Calculated properties

| Crystal | Symmetry | System | Theory | Remark | Result |
|---|---|---|---|---|---|
| GeSb2Se4 | I-4m2 | - | PET-OMat-S (machine-learned potential) | - | lowest optical phonon at the zone centre (negative if imaginary) -132.0 cm⁻¹ |
| GeSi5N8 | R-3m | -2% biaxial strain in the (0001) plane | PBEsol | - | lowest optical phonon at the zone centre (negative if imaginary) 229.0 cm⁻¹; mean electronic relative permittivity 5.443; long-wavelength refractive index (mean over directions) 2.333; birefringence (extraordinary less ordinary index) 0.062 |
| Sn2SSe | Pmm2 | -0.5% uniaxial strain along [010] | PBE | - | lowest optical phonon at the zone centre (negative if imaginary) -55.45 cm⁻¹ |
| OsGe | P213 | - | PET-MAD-S 1.6 (machine-learned potential) | - | lowest optical phonon at the zone centre (negative if imaginary) 102.6 cm⁻¹ |
| 1T-TaSe<sub>2</sub> | - | biaxially strained by -2.25% in the (0001) plane | rev-vdW-DF2 | - | lowest optical phonon at the zone centre (negative if imaginary) 153.1 cm⁻¹ |
| Al<sub>2</sub>SeS | P6<sub>3</sub>mc, hexagonal | - | PBE+D3(BJ) | - | lowest optical phonon at the zone centre (negative if imaginary) 23.56 cm⁻¹; mean electronic relative permittivity 6.358; long-wavelength refractive index (mean over directions) 2.521; birefringence (extraordinary less ordinary index) -0.335 |
| CdI2-type SnSe<sub>2</sub> | - | biaxially strained by -1.5% in the (0001) plane | MACE-MPA-0+D3(BJ) (machine-learned potential) | - | lowest optical phonon at the zone centre (negative if imaginary) 118.4 cm⁻¹ |
| Mg3ZnO4 | Pm-3m | at 15 GPa | PBEsol | - | lowest optical phonon at the zone centre (negative if imaginary) 194.2 cm⁻¹; mean electronic relative permittivity 3.575 |
| Pb2SnCd2Te5 | R3m | - | PET-MAD-S 1.6 (machine-learned potential) | - | lowest optical phonon at the zone centre (negative if imaginary) 26.56 cm⁻¹ |
| Co<sub>2</sub>Ni<sub>3</sub>Si<sub>10</sub> | I4/mmm, tetragonal | - | PBEsol | - | lowest optical phonon at the zone centre (negative if imaginary) 99.67 cm⁻¹ |
| SnGeSTe | R3m, rhombohedral | - | rev-vdW-DF2 | - | lowest optical phonon at the zone centre (negative if imaginary) 64.95 cm⁻¹ |
| Mg<sub>2</sub>CdZnO<sub>4</sub> | P3m1, trigonal | at a pressure of 3 GPa | PBE+U | - | lowest optical phonon at the zone centre (negative if imaginary) 53.24 cm⁻¹ |
| Hf3Zr2N5 | C2/m | - | SevenNet-0 (machine-learned potential) | - | lowest optical phonon at the zone centre (negative if imaginary) 92.77 cm⁻¹ |
| Zn2SeTe | P3m1 | - | PBE | - | lowest optical phonon at the zone centre (negative if imaginary) 45.35 cm⁻¹ |
| In2S3 | R-3m | +1.5% biaxial strain in the (0001) plane, other dimensions held | PBE+D3(BJ) | - | lowest optical phonon at the zone centre (negative if imaginary) -94.24 cm⁻¹ |
| Sr<sub>2</sub>ZrTiO<sub>6</sub> | P4/mmm, tetragonal | - | PBEsol | - | lowest optical phonon at the zone centre (negative if imaginary) -254.3 cm⁻¹ |
| K<sub>3</sub>PS<sub>2</sub>Se<sub>2</sub> | Fmm2, orthorhombic | - | PBE | - | lowest optical phonon at the zone centre (negative if imaginary) 57.71 cm⁻¹; mean electronic relative permittivity 3.739 |
| ScHf<sub>2</sub>Nb | Pmm2, orthorhombic | - | SevenNet-0 (machine-learned potential) | doubtful: it relaxed to a cell whose proportions differ from the given one's by over 8% | lowest optical phonon at the zone centre (negative if imaginary) 43.40 cm⁻¹ |
| MgSnN<sub>2</sub> | R3m, rhombohedral | at a pressure of 7.5 GPa | PBE | - | lowest optical phonon at the zone centre (negative if imaginary) 114.4 cm⁻¹ |
| NbP | P-6m2, hexagonal | biaxially strained by -0.75% in the (10-10) plane | optB88-vdW | - | lowest optical phonon at the zone centre (negative if imaginary) 325.0 cm⁻¹ |
| Ga2Al2BP5 | R3m | - | GFN1-xTB (tight binding) | - | lowest optical phonon at the zone centre (negative if imaginary) 59.85 cm⁻¹ |
| MgZnTe<sub>2</sub> | R3m, rhombohedral | - | PBE | - | lowest optical phonon at the zone centre (negative if imaginary) 40.20 cm⁻¹ |
| Y<sub>2</sub>Sc<sub>2</sub>GaN<sub>5</sub> | R3m, rhombohedral | - | SevenNet-l3i5 (machine-learned potential) | - | lowest optical phonon at the zone centre (negative if imaginary) 80.37 cm⁻¹ |
| delafossite AgCrO2 | R-3m | - | r2SCAN | - | lowest optical phonon at the zone centre (negative if imaginary) 90.92 cm⁻¹ |
| YGa<sub>2</sub>Al<sub>3</sub>N<sub>6</sub> | Cm, monoclinic | - | MACE-MPA-0 (machine-learned potential) | - | lowest optical phonon at the zone centre (negative if imaginary) 139.4 cm⁻¹ |
| SnGeSi<sub>2</sub>O<sub>8</sub> | Pmmm, orthorhombic | - | rigid-ion Morse (force field) | - | lowest optical phonon at the zone centre (negative if imaginary) -147.6 cm⁻¹ |
| CuZnAlP<sub>2</sub> | Pmmm, orthorhombic | - | PBE+D3(BJ) | - | lowest optical phonon at the zone centre (negative if imaginary) -119.6 cm⁻¹ |
| HfN | P6<sub>3</sub>/mmc, hexagonal | - | PET-OMAD-S (machine-learned potential) | - | lowest optical phonon at the zone centre (negative if imaginary) 124.0 cm⁻¹ |
| BaAlGe | P-6m2, hexagonal | (0001) biaxial strain, ε<sub>∥</sub> = +2.25%, ε<sub>⊥</sub> = 0 | PBE | - | lowest optical phonon at the zone centre (negative if imaginary) 49.05 cm⁻¹ |
| Mg<sub>2</sub>MoP<sub>2</sub>F | P-6m2, hexagonal | - | PET-MAD-S 1.6 (machine-learned potential) | - | lowest optical phonon at the zone centre (negative if imaginary) 84.73 cm⁻¹ |
| α-Ti | P6<sub>3</sub>/mmc, hexagonal | (0001) biaxial strain, ε<sub>∥</sub> = -2.4%, ε<sub>⊥</sub> = 0 | SevenNet-0 (machine-learned potential) | - | lowest optical phonon at the zone centre (negative if imaginary) 51.70 cm⁻¹ |
| Ag<sub>3</sub>SBr | R3, rhombohedral | constrained to the Ag<sub>3</sub>SI lattice | PET-MAD-S 1.6 (machine-learned potential) | - | lowest optical phonon at the zone centre (negative if imaginary) 26.81 cm⁻¹ |